First-principles data

InScN$_2$ in P4/mmm by GGA-PBEsol -> mean electron effective mass 0.12 m_e
Zn$_3$YC$_2$ in P6/mmm by PET-OMat-S (machine-learned potential) -> volume 13.2 Å³/atom
Al$_2$NP in P3m1 by optB88-vdW -> volume 15.3 Å³/atom
Ga2AlN3 in Cm by GGA-PBEsol -> mean electron effective mass 0.22 m_e